Simulation summary

one Cu atom on free-standing graphene with a six-atom hole (one ring) whose 6 rim atoms each carry one H / r2SCAN+rVV10 (remark: this method missed its lab check) / −ΔE_ads at the most stable site, relative to the free atom: 0.89 eV / energy change on moving one Cu atom from the bulk to its most stable site: 3.25 eV / relative energy of the deepest site (zero: adatom on pristine sheet): -0.26 eV
one Cr atom on free-standing monolayer 1H-WS2 with two neighbouring S vacancies in the upper face / rev-vdW-DF2 on r2SCAN+rVV10 geometries (remark: the same calculation in r2SCAN+rVV10 missed its lab check) / −ΔE_ads at the most stable site, relative to the free atom: 2.81 eV / transition-state energy for penetration relative to the free atom: 0.04 eV / relative energy of the deepest site (zero: adatom on pristine sheet): -1.74 eV / energy difference between the penetration transition state and an adatom on the pristine sheet, positive if the transition state is higher: 1.12 eV